Simulation summary

monoclinic ordered Mg$_{0.5}$Cd$_{1.5}$SnO$_{4}$ (Pm) by r2SCAN => enthalpy of mixing ΔH$_{mix}$ from the Pbam end members Cd$_{2}$SnO$_{4}$ and Mg$_{2}$SnO$_{4}$ 18.41 meV per atom
monoclinic ordered Mg$_{1.5}$Cd$_{0.5}$SnO$_{4}$ (Pm) by r2SCAN => enthalpy of mixing ΔH$_{mix}$ from the Pbam end members Cd$_{2}$SnO$_{4}$ and Mg$_{2}$SnO$_{4}$ 23.75 meV per atom